1. baddeleyite-type hafnium oxide, Si$_\text{Hf}$–S$_\text{O}$ pair, charge -1, spin 1/2, on the O site with 4 Hf at a mean 2.20 Å, about C1 symmetry, nucleus: S with 1 Si at 2.26 Å and 3 Hf at 2.46 to 2.50 Å, part of the defect, 2.26 Å from the atom with the most spin: HSE06 hybrid DFT (remark: this charge is never the stable one; the isotropic part lacks core polarization) isotropic ³³S hyperfine coupling a 125 MHz, axial ³³S hyperfine coupling b (A∥ = a + 2b) 4.54 MHz